First-principles data

Q: What does hybrid DFT (HSE06) give for a gallium monovacancy neighboring a magnesium dopant on a gallium site (V(Ga)–Mg(Ga)) in zinc-blende GaP [F-43m, cubic] (energetically preferred configuration in each charge state) (remark: the pair may not be bound; not checked against measurements)?
A: The (dE_f/dε_∥)_min over orientations, (001) biaxial strain, tension positive, q = -4, EF = E_VBM is 17 meV/%, the upper bound over defect orientations of the formation energy change per unit tensile biaxial strain in the (001) plane, charge -4, Fermi level at VBM is 38 meV/%, the strain derivative of the defect formation energy for uniaxial stress along [110] (tensile strain positive), charge state -4, EF at the VBM, minimum over defect orientations is 7 meV/% and the maximum strain derivative of the defect formation energy over orientations, uniaxial tension along [110], charge state -4, Fermi level at the VBM is 23 meV/%.

Q: What does DFT (PBEsol) give for lithium and titanium co-doped zinc blende GaN, 2.08 at.% Li and 4.17 at.% Ti on the cation sublattice (stress-free, Ga45Ti2LiN48 SQS supercell, one configuration) (remark: not checked against measurements)?
A: The energy relative to the wurtzite-type (B4) structure is 19.2 meV per formula unit.

Q: What does r2SCAN+rVV10 give for a surface Hf atom (bonded to 4 O, 2 F and H; 1.1 Å below the adsorbate-free surface's top heavy atom) beside intact adsorbed Si2H6 on fluorinated monoclinic HfO2(001), with 7.6 bridging F per nm² (coverage 0.95 per nm²) (remark: one of several forms of this termination; the surface is metastable, as it has a lower form)?
A: The min. Hf-O bond distance is 1.94 Å, the maximum bond distance r_max(Hf–O) is 2.20 Å, the min. Hf-F bond distance is 2.09 Å, the maximum bond distance r_max(Hf–F) is 2.14 Å and the interatomic distance between bonded Hf and H atoms is 2.24 Å.

Task: estimate the HISS result for a gallium monovacancy neighboring a magnesium dopant on a gallium site (V(Ga)–Mg(Ga)) in β-Ga2O3 (first Ga site 4-coordinate by O, mean 1.84 Å, second Ga site 6-coordinate by O, mean 2.00 Å, spin-only moments 2 μB (charge -2) and 1 μB (charge -3), charge -3 in a higher-lying local minimum) (remark: the pair isn't bound at some charges; its two charges lie on unlike sites; such barriers missed their lab check, and real ones can be far lower).
Answer: height of the crossing point above the initial-state minimum in the configuration coordinate diagram, electron capture at q = -2 0.08 eV and electron capture barrier from Marcus theory (initial charge state -2) 0.08 eV

Task: estimate the hybrid DFT (HSE06) result for a native oxygen interstitial neighboring a zirconium dopant on a silicon site (O(i)–Zr(Si)) in α-quartz SiO2 [P3221, trigonal] (total magnetization (μB): 2 for q = +2, 1 for q = +1) (remark: it has rearranged away from the named sites; one vibration describes it poorly; from an extrapolated curve; such barriers missed their lab check, and real ones can be far lower).
Answer: Marcus activation energy for hole capture by the defect in charge state +1 0.17 eV

Q: What does DFT (r2SCAN) give for the V_N–B complex in Ta2N [P-31m, trigonal] (lowest-energy N site, B with 6 Ta neighbours, incl. vacancy formation energy, B from B2H6 with H2 as by-product, μ(N) from elemental N) (remark: not checked against measurements)?
A: The dissolution energy neglecting zero-point vibrations is 1.38 eV and the zero-point-corrected energy of solution ΔE_sol is 1.07 eV.

Q: What does DFT (r2SCAN) give for diffusion of the N(O)-V(O) complex in θ-Al2O3 [C2/m, monoclinic] (path: the lowest for long-range travel along one line, charge -1) (remark: a rival form or path lies close; not checked against measurements)?
A: The lowest eigenvalue of the saddle-point elastic dipole tensor relative to the orientation-averaged ground state (positive for lattice expansion) is -2.9 eV, the second-largest eigenvalue of the migration dipole tensor P_sad − ⟨Pgs⟩, ground state averaged over its orientations, positive sign for dilation is 0.8 eV and the largest principal value of the saddle-point elastic dipole tensor relative to the orientationally averaged ground-state dipole tensor (positive for lattice expansion) is 12.5 eV.

Q: What does r2SCAN+rVV10 give for the reaction B-N + H2S → B-SH + H-N of one molecule with one B-N bond in amorphous sp² network of BN (after reaction at a single typical 1.42 Å bond, target B originally 3-fold coordinated by N, leaving N 3-fold by B at 102° and 115° to the bond) (remark: the glass is a bond-switching model; the attacked bond doesn't fully break)?
A: The attacked-B Bader charge is 2.12 e, the net atomic charge of the leaving N from Bader analysis is -2.01 e, the Bader charge q of the S from the incoming molecule is -0.45 e and the net Bader charge on the transferring H is 0.45 e.

Task: estimate the rev-vdW-DF2 result for Al(C2H5)3 adsorbed on Al-terminated RuAl(100) precovered with 3.1 (Cp) per nm² (1.61 nm² cell).
Answer: q_Bader(ads) -0.01 e, ΔWF on adsorption 0.27 eV and top harmonic vibrational frequency of the adsorbed species 2983 cm^-1

Task: estimate the optB88-vdW//rev-vdW-DF2 result for the reaction ScBr3* + Si* → ScBr2* + SiBr* on Sc/Si-terminated ScSi(010) (axes c < a < b) (remark: the same calculation in rev-vdW-DF2 missed its lab check).
Answer: reaction barrier referenced to the separately adsorbed reactants 1.71 eV

Task: estimate the r2SCAN+rVV10 result for a gain peak (mostly the N-C stretch of CH2 bonded to C and N; the higher in wavenumber of 2 such) in the infrared difference spectrum (after less before, reacting groups only, field normal to the surface, 20 cm-1 line width) of the step Ge-H* + Hf(NEtMe)4 → Ge-Hf(NEtMe)3* + HNEtMe on H/Ge(100)-(2×1) at 1 ML coverage (one H on each dimerized Ge) (1.3 nm² surface cell) (remark: the product may have lower forms).
Answer: harmonic normal-mode frequency 1266 cm^-1

Task: estimate the transition-state theory on rev-vdW-DF2//r2SCAN+rVV10 result for the reaction O-H* + O-InMe(dmp)* → (O)2In(dmp)* + CH4 (later ligand exchange; following O-H* + InMe2(dmp) → O-InMe(dmp)* + CH4; the grafted In is bonded to one O and one OH of the surface; dmp = 3-dimethylaminopropyl) on bixbyite In2O3(111) ALD starting surface with 3.4 bridging hydroxyls (OH) per nm² (1.78 nm² supercell) (remark: r2SCAN+rVV10 missed its lab check on barriers; a lower path may exist; may be largely strain).
Answer: log10 of the rate coefficient for crossing the barrier, in s⁻¹, at 100 °C -6.5, log10 of the rate coefficient for crossing the barrier, in s⁻¹, at 200 °C -2.2, log10 of the rate coefficient for crossing the barrier, in s⁻¹, at 300 °C 0.6 and log10 of the rate coefficient for crossing the barrier, in s⁻¹, at 400 °C 2.6

Q: What does RPBE//r2SCAN+rVV10 give for the ligand transfer F* + Sn(acac)2 → acac* + SnF(acac), which hands acac to a top Sn atom (originally bonded to 5 O and 1 F) on fluorinated rutile SnO2 (110) facet with 9.3 × 10¹⁴ F atoms/cm² (1.29 nm² supercell) (remark: not checked against measurements; sensitive to the slab's thickness)?
A: The net reaction energy including product desorption, relative to the separated reactants is 0.61 eV, the ΔE_rxn (separated reactants → adsorbed products, before desorption) is 1.33 eV and the E_des(product) is -0.72 eV.

Task: estimate the HISS result for H interstitial in amorphous In-Sb-O (In:Sb = 5:1) (remark: a learned potential made the glass; leaves out levels buried in the valence band).
Answer: σ(occupied KS H level) over sites, q = -1 0.22 eV

Q: What does HSE06 on r2SCAN geometries give for an O atom (bonded to 4 In; to 3 In without the defect; 2.74 Å from the defect) at an O vacancy with one H 2.5 Å away (charge -1; as H on metal; the missing O was bonded to 2 In and 1 Ga; the metals nearest to the vacant site are In at 1.4 Å, Ga at 1.6 Å, In at 2.2 Å, In at 3.2 Å and In at 3.5 Å) in In-Ga-Zn oxide (amorphous, 10:1:1 metal atomic ratio) (remark: such values missed their lab check; a learned potential made the glass; metals trap two of the electrons, and in HSE06 such forms are almost never as stable as charge +1)?
A: The ¹⁷O quadrupole coupling C_Q (eQV_zz/h) is 1.85 MHz.

Task: estimate the r2SCAN+rVV10 result for the reaction O-H* + O-GaEt2* → (O)2GaEt* + C2H6 (later ligand exchange; following O-H* + GaEt3 → O-GaEt2* + C2H6; the grafted Ga is bonded to two O of the surface) on amorphous InGaZnO4 with 6.9 OH/nm² (1.16 nm² supercell) (remark: one patch of a glass that a learned potential made).
Answer: ZPE correction to the barrier -0.08 eV and zero-point energy correction to the reaction energy to the separated products 0.00 eV

Q: What does LAK on r2SCAN geometries give for an O atom (bonded to 2 Ga and 1 Zn; 2.77 Å from the defect) at an O vacancy holding one H (charge +1; as H on metal; the missing O was bonded to 3 Ga; nearest metals Ga at 1.8 Å, Ga at 1.9 Å, Ga at 2.5 Å, Zn at 3.4 Å and Zn at 3.6 Å) in a-GaZnO (Ga:Zn = 1:2) (remark: such values missed their lab check; a learned potential made the glass; includes a lasting rearrangement of the glass)?
A: The ¹⁷O quadrupole coupling C_Q (eQV_zz/h) is 4.88 MHz.

Task: estimate the transition-state theory on RPBE with PBEsol's prefactor result for an isolated Pb adatom on Rh(110) (remark: the same calculation in r2SCAN+rVV10 missed its lab check on barriers).
Answer: hopping rate per path in the second easiest direction at 25 °C 0.00073 s⁻¹, hopping rate per path in the second easiest direction at 100 °C 0.86 s⁻¹, hopping rate per path in the second easiest direction at 250 °C 2700 s⁻¹ and hopping rate per path in the second easiest direction at 400 °C 240000 s⁻¹

Q: What does LAK on r2SCAN geometries give for an In atom (bonded to 5 O; 3.74 Å from the defect) at an O vacancy (charge 0; the missing O was bonded to 3 In and 1 Zn; nearest metals In at 1.6 Å, Zn at 1.8 Å, In at 2.0 Å, In at 2.9 Å and In at 3.7 Å) in a-InZnO (In:Zn = 2:1) (remark: such values missed their lab check, which had only other elements; a learned potential made the glass; includes a lasting rearrangement of the glass; the sign means little, as η is near 1)?
A: The ¹¹⁵In quadrupolar coupling constant C_Q is -200 MHz.

Q: What does DFT (r2SCAN) give for a Ga atom (bonded to 5 O; 3.53 Å from the defect) at an O vacancy holding one H (charge +1; as H on metal; the missing O was bonded to 1 In, 2 Ga and 1 Zn; nearest metals Ga at 1.8 Å, Zn at 2.1 Å, Ga at 2.3 Å, In at 2.4 Å and Ga at 3.5 Å) in In-Ga-Zn oxide (amorphous, 1:4:1 metal atomic ratio) (remark: such values missed their lab check; a learned potential made the glass)?
A: The C_Q(⁷¹Ga) is 11.4 MHz and the asymmetry parameter of the nuclear quadrupole interaction is 0.28.

Task: estimate the PBEsol on HSE06 geometries result for a Ge vacancy (charge 0; 6.3 Å into the Si0.75Ge0.25 from the interface; nearest its centre are Si at 2.0 Å, Si at 2.0 Å and Ge at 2.0 Å) in a stack of SiO2/Si0.75Ge0.25(001) strained to Si (remark: atoms' shifts narrowly missed their lab check; one small model of the interface; the alloy is an ordered stand-in).
Answer: initial-state Si 2p core-level shift (CLS) in binding energy due to the defect for a single atom at 3.9 Å from its centre (highest in value of 3 inequivalent sites there) -0.01 eV and initial-state shift in the 2p binding energy of one silicon atom caused by the defect centered 4.3 Å away -0.09 eV

Q: What does r2SCAN+rVV10 give for the reaction SiH3Cl(g) → SiH3* + Cl* (dissociative adsorption; SiH3 goes to the Ge atom and Cl to the Sn atom) at neighbouring atoms of two dimers in one row (bare Ge and bare Sn) on otherwise H-terminated Ge(001)-(2×1) (2.56 nm² supercell)?
A: The Si-Ge internuclear distance across the new bond in the optimized product structure is 2.38 Å and the Cl-Sn internuclear distance across the new bond in the optimized product structure is 2.38 Å.

Task: estimate the HSE06 on r2SCAN geometries result for an In atom (bonded to 6 O at 2.14 to 2.32 Å) in amorphous In-Ga oxide (In:Ga = 2:1) (defect-free, quenched sample 7) (remark: such values missed their lab check, which had only other elements; a learned potential made the glass; the sign means little, as η is near 1).
Answer: ¹¹⁵In quadrupolar coupling constant C_Q 141 MHz

Task: estimate the hybrid DFT (HSE06) result for monoclinic ZrO2, space group P21/c, with Sr on 6.25% and Nb on 12.5% of cation sites (stress-free, Zr26Nb4Sr2O64 SQS supercell, one configuration) (remark: not checked against measurements).
Answer: ⟨ε∞⟩ 4.59

Task: estimate the PBEsol on HSE06 geometries result for a scandium dopant on a germanium site (Sc(Ge)) in rutile GeO2 [P42/mnm, tetragonal] (q = 0, S = 1/2, approximate Cs symmetry).
Answer: total spin population on the Ge atoms -0.03 electrons, total spin population on the O atoms 1.04 electrons and total spin population on the Sc atoms -0.01 electrons

Q: What does transition-state theory with Eckart tunneling on PW6B95-D3(BJ)//ωB97X-D3(BJ) give for the gas-phase protolysis WO2(NH2)Cl + NH3 → WO2(NH2)2 + HCl (remark: the same calculation in ωB97M-V missed its lab check on rates)?
A: The log10 of the high-pressure-limit rate constant (cm³ molecule⁻¹ s⁻¹) at 100 °C is -22.2, the log10 of the high-pressure-limit rate constant (cm³ molecule⁻¹ s⁻¹) at 200 °C is -20.4, the log10 of the high-pressure-limit rate constant (cm³ molecule⁻¹ s⁻¹) at 300 °C is -19.1 and the log10 of the high-pressure-limit rate constant (cm³ molecule⁻¹ s⁻¹) at 400 °C is -18.2.

Task: estimate the HSE06 ΔSCF on r2SCAN geometries result for a fluorine dopant on an oxygen site neighboring a fluorine dopant on an oxygen site (F(O)–F(O)) in cubic Y2O3 (charge 0, atom: Y with 4 O at 2.21 to 2.32 Å and 2 F at 2.32 to 2.56 Å, 2.2 Å from the defect) (remark: such values missed their lab check, which had only other elements).
Answer: Y 3d binding energy shift with respect to the corresponding site in the pristine bulk -0.04 eV and Y 3d core-level shift with respect to the site-averaged pristine bulk value -0.07 eV

Q: What does r2SCAN+rVV10 give for one H atom on a free-standing trigonal-prismatic (1H) MoS2 monolayer with one missing S in each face at the closest possible spacing (at its landing site)?
A: The maximum guest harmonic frequency in the rigid-sheet approximation is 1174 cm^-1, the harmonic vib. freq. of the guest (2nd highest, frozen host) is 1047 cm^-1 and the ω_harm of the guest (3rd highest mode, frozen sheet) is 907 cm^-1.

Q: What does DFT (PBEsol) give for the band of the symmetric C-H stretch of CH3 bonded to Si (one mode per cell) at the reacting site before the step Cl* + SiMe3* → SiMe3Cl (earlier: SiMe3Cl dissociates at its bond to Cl) on clean Mo(110) (1.1 nm² surface cell)?
A: The avg. bond length (stretching bonds) is 1.105 Å.

Task: estimate the detailed balance with unit sticking on optB88-vdW//rev-vdW-DF2 result for CH3CH(CH3)NH2* on Al/Cu-terminated θ-CuAl2(101) (remark: the same calculation in rev-vdW-DF2 missed its lab check on binding energies).
Answer: lg(k_des/s⁻¹) at T = 200 °C 4.9, lg(k_des/s⁻¹) at T = 300 °C 7.0 and lg(k_des/s⁻¹) at T = 400 °C 8.4

Q: What does PBEsol ΔSCF on r2SCAN+rVV10 geometries give for a C atom (in C4H12NSi; bonded to 3 H and Si; one of 2 alike) of reacted SiMe3(NMe2) (split into C4H12NSi (on C and Si) and CH3 (on Si)) on clean hexagonal 4H-SiC(11-20) (θ = 0.93 nm⁻²) (remark: not checked against measurements; other products may be lower)?
A: The C 1s core-electron binding energy (CEBE) relative to that of C with 3 H and one Si as bonded neighbours in the free Me3SiNMe2 molecule is 0.33 eV.

Task: estimate the DFT (r2SCAN) result for a lithium dopant on a gallium site neighboring an aluminum dopant on a gallium site (Li(Ga)–Al(Ga)) in wurtzite GaN (q = -2) (remark: such values missed their lab check).
Answer: N 1s binding energy shift relative to defect-free bulk in the initial-state approximation (single atom 1.1 Å from the defect centre) -2.14 eV, initial-state N 1s BE shift vs. the perfect crystal (avg. of 2 atoms, 2.5 Å from defect center) -0.91 eV, initial-state N 1s BE shift vs. the perfect crystal (avg. of 2 atoms, 2.6 Å from defect center) -1.83 eV, N 1s binding energy shift relative to defect-free bulk in the initial-state approximation (single atom 3.3 Å from the defect centre) -0.85 eV and N 1s binding energy shift relative to defect-free bulk in the initial-state approximation (single atom 3.4 Å from the defect centre) -1.81 eV